r2SCAN+rVV10 run on BaCd2P2 [I4/mmm] finished: E_form = -0.68 eV/atom